According to r²SCAN, VFe₅Al₂ [I4/mmm, #139] has a states at the Fermi level per eV per atom of its element (V 3d) of 0.84, a states at the Fermi level per eV per atom of its element (Fe 3d) of 0.60 and a states at the Fermi level per eV per atom of its element (Al 3p) of 0.20. According to r²SCAN, FeNi₇Pd₂ [P2/m, #10] has a states at the Fermi level per eV per atom of its element (Fe 3d) of 0.33, a states at the Fermi level per eV per atom of its element (Ni 3d) of 1.02 and a states at the Fermi level per eV per atom of its element (Pd 4d) of 0.54. At the r²SCAN level, Mg₈NiAu₂ [C2/m, #12] shows a states at the Fermi level per eV per atom of its element (Ni 3d) of 0.49 and a states at the Fermi level per eV per atom of its element (Au 5d) of 0.032. According to r²SCAN, NiInZrS₃ [P-1, #2] has a states at the Fermi level per eV per atom of its element (Ni 3d) of 0.62, a states at the Fermi level per eV per atom of its element (In 5s) of 0.037, a states at the Fermi level per eV per atom of its element (In 5p) of 0.037, a states at the Fermi level per eV per atom of its element (Zr 4d) of 0.091 and a states at the Fermi level per eV per atom of its element (S 3p) of 0.12. At the r²SCAN level, Pd₃Ga [P4/mbm, #127] shows a states at the Fermi level per eV per atom of its element (Pd 4d) of 0.39, a states at the Fermi level per eV per atom of its element (Ga 4s) of 0.14 and a states at the Fermi level per eV per atom of its element (Ga 4p) of 0.18. At the r²SCAN level, NbPtGe [Pnma] shows a states at the Fermi level per eV per atom of its element (Nb 4d) of 1.00, a states at the Fermi level per eV per atom of its element (Pt 5d) of 0.35, a states at the Fermi level per eV per atom of its element (Ge 4s) of 0.013 and a states at the Fermi level per eV per atom of its element (Ge 4p) of 0.16. At the r2SCAN+U level, CuMg₆CoO₈ [P4/mmm, #123] shows a states at the Fermi level per eV per atom of its element (Cu 3d) of 0.58, a states at the Fermi level per eV per atom of its element (Co 3d) of 0.015 and a states at the Fermi level per eV per atom of its element (O 2p) of 0.043. According to r²SCAN, ZrCo₄B₄ [P4₂/n, #86] has a states at the Fermi level per eV per atom of its element (Zr 4d) of 0.27, a states at the Fermi level per eV per atom of its element (Co 3d) of 0.30 and a states at the Fermi level per eV per atom of its element (B 2p) of 0.093. At the r²SCAN level, Mg₂Pd₈Al [C2/m, #12] shows a states at the Fermi level per eV per atom of its element (Pd 4d) of 0.25 and a states at the Fermi level per eV per atom of its element (Al 3p) of 0.33. At the r²SCAN level, MnPtAuZn [P4mm] shows a states at the Fermi level per eV per atom of its element (Mn 3d) of 0.23, a states at the Fermi level per eV per atom of its element (Pt 5d) of 0.15, a states at the Fermi level per eV per atom of its element (Au 5d) of 0.092 and a states at the Fermi level per eV per atom of its element (Zn 3d) of 0.005. At the r²SCAN level, La₂MgRh₃Sb₄ [P-4m2, #115] shows a states at the Fermi level per eV per atom of its element (La 5d) of 0.36, a states at the Fermi level per eV per atom of its element (La 4f) of 0.093, a states at the Fermi level per eV per atom of its element (Rh 4d) of 0.48, a states at the Fermi level per eV per atom of its element (Sb 5s) of 0.050 and a states at the Fermi level per eV per atom of its element (Sb 5p) of 0.24. At the r²SCAN level, SrAu₂GaSn [I-4m2, #119] shows a states at the Fermi level per eV per atom of its element (Sr 4d) of 0.43, a states at the Fermi level per eV per atom of its element (Au 5d) of 0.10, a states at the Fermi level per eV per atom of its element (Ga 4s) of 0.087, a states at the Fermi level per eV per atom of its element (Ga 4p) of 0.47, a states at the Fermi level per eV per atom of its element (Sn 5s) of 0.062 and a states at the Fermi level per eV per atom of its element (Sn 5p) of 0.46. At the r²SCAN level, ScCu₂Si₂ [I4/mmm, #139] shows a states at the Fermi level per eV per atom of its element (Sc 3d) of 0.45, a states at the Fermi level per eV per atom of its element (Cu 3d) of 0.060 and a states at the Fermi level per eV per atom of its element (Si 3p) of 0.16. According to r²SCAN, Sc₄Ge₂N [I4/mmm, #139] has a states at the Fermi level per eV per atom of its element (Sc 3d) of 1.08, a states at the Fermi level per eV per atom of its element (Ge 4s) of 0.008, a states at the Fermi level per eV per atom of its element (Ge 4p) of 0.12 and a states at the Fermi level per eV per atom of its element (N 2p) of 0.053. According to r²SCAN, BaSr₂Pd₉ [R-3m, #166] has a states at the Fermi level per eV per atom of its element (Ba 5d) of 0.22, a states at the Fermi level per eV per atom of its element (Sr 4d) of 0.12 and a states at the Fermi level per eV per atom of its element (Pd 4d) of 0.98. At the r²SCAN level, Mg₄In₃ [Immm, #71] shows a states at the Fermi level per eV per atom of its element (In 5s) of 0.12 and a states at the Fermi level per eV per atom of its element (In 5p) of 0.43. According to r²SCAN, Zr2AlN [R-3m] has a states at the Fermi level per eV per atom of its element (Zr 4d) of 0.57, a states at the Fermi level per eV per atom of its element (Al 3p) of 0.16 and a states at the Fermi level per eV per atom of its element (N 2p) of 0.061. At the r²SCAN level, Ba5PtN [C2/c] shows a states at the Fermi level per eV per atom of its element (Ba 5d) of 0.50, a states at the Fermi level per eV per atom of its element (Pt 5d) of 0.026 and a states at the Fermi level per eV per atom of its element (N 2p) of 0.13. According to r²SCAN, CrRh3Ir2 [P21/m] has a states at the Fermi level per eV per atom of its element (Cr 3d) of 0.90, a states at the Fermi level per eV per atom of its element (Rh 4d) of 0.84 and a states at the Fermi level per eV per atom of its element (Ir 5d) of 0.90. According to r²SCAN, CeIrSi₂ [Cmcm, #63] has a states at the Fermi level per eV per atom of its element (Ce 5d) of 0.53, a states at the Fermi level per eV per atom of its element (Ce 4f) of 2.07, a states at the Fermi level per eV per atom of its element (Ir 5d) of 0.29 and a states at the Fermi level per eV per atom of its element (Si 3p) of 0.24. At the r²SCAN level, La2PtAu [P21/m] shows a states at the Fermi level per eV per atom of its element (La 5d) of 0.98, a states at the Fermi level per eV per atom of its element (La 4f) of 0.10, a states at the Fermi level per eV per atom of its element (Pt 5d) of 0.11 and a states at the Fermi level per eV per atom of its element (Au 5d) of 0.046. At the r²SCAN level, CaAu₂Sn₂ [P4/nmm, #129] shows a states at the Fermi level per eV per atom of its element (Ca 3d) of 0.25, a states at the Fermi level per eV per atom of its element (Au 5d) of 0.091, a states at the Fermi level per eV per atom of its element (Sn 5s) of 0.060 and a states at the Fermi level per eV per atom of its element (Sn 5p) of 0.44. At the r2SCAN+rVV10 level, La3ScSb5 [P63/mcm] shows a states at the Fermi level per eV per atom of its element (La 5d) of 0.11, a states at the Fermi level per eV per atom of its element (La 4f) of 0.064, a states at the Fermi level per eV per atom of its element (Sc 3d) of 0.17, a states at the Fermi level per eV per atom of its element (Sb 5s) of 0.011 and a states at the Fermi level per eV per atom of its element (Sb 5p) of 0.31. At the r²SCAN level, Cu3AsSe2S2 [C2] shows a states at the Fermi level per eV per atom of its element (Cu 3d) of 0.13, a states at the Fermi level per eV per atom of its element (As 4s) of 0.069, a states at the Fermi level per eV per atom of its element (As 4p) of 0.010, a states at the Fermi level per eV per atom of its element (Se 4p) of 0.17 and a states at the Fermi level per eV per atom of its element (S 3p) of 0.15. At the r²SCAN level, CaY5Pd6 [Immm] shows a states at the Fermi level per eV per atom of its element (Ca 3d) of 0.29, a states at the Fermi level per eV per atom of its element (Y 4d) of 0.67 and a states at the Fermi level per eV per atom of its element (Pd 4d) of 0.14. According to r²SCAN, Pd₆InTe₂ [P-62m, #189] has a states at the Fermi level per eV per atom of its element (Pd 4d) of 0.27, a states at the Fermi level per eV per atom of its element (In 5s) of 0.055, a states at the Fermi level per eV per atom of its element (In 5p) of 0.26, a states at the Fermi level per eV per atom of its element (Te 5s) of 0.066 and a states at the Fermi level per eV per atom of its element (Te 5p) of 0.50. At the r²SCAN level, HfZr₃BN₃ [Pm-3m, #221] shows a states at the Fermi level per eV per atom of its element (Hf 5d) of 0.52, a states at the Fermi level per eV per atom of its element (Zr 4d) of 0.36, a states at the Fermi level per eV per atom of its element (B 2p) of 0.31 and a states at the Fermi level per eV per atom of its element (N 2p) of 0.097. At the r2SCAN+rVV10 level, MnTa3Te8 [R3m] shows a states at the Fermi level per eV per atom of its element (Mn 3d) of 0.21, a states at the Fermi level per eV per atom of its element (Ta 5d) of 1.00, a states at the Fermi level per eV per atom of its element (Te 5s) of 0.008 and a states at the Fermi level per eV per atom of its element (Te 5p) of 0.17. At the r²SCAN level, MgPd₃B [Cm, #8] shows a states at the Fermi level per eV per atom of its element (Pd 4d) of 0.13 and a states at the Fermi level per eV per atom of its element (B 2p) of 0.25. At the r²SCAN level, CoGa2 [Fddd] shows a states at the Fermi level per eV per atom of its element (Co 3d) of 0.87, a states at the Fermi level per eV per atom of its element (Ga 4s) of 0.051 and a states at the Fermi level per eV per atom of its element (Ga 4p) of 0.23. At the r²SCAN level, Nb2Mn3Pt [R-3m] shows a states at the Fermi level per eV per atom of its element (Nb 4d) of 1.37, a states at the Fermi level per eV per atom of its element (Mn 3d) of 0.60 and a states at the Fermi level per eV per atom of its element (Pt 5d) of 0.31. At the r²SCAN level, Mg₂HfZr [P4mm, #99] shows a states at the Fermi level per eV per atom of its element (Hf 5d) of 0.67 and a states at the Fermi level per eV per atom of its element (Zr 4d) of 0.71.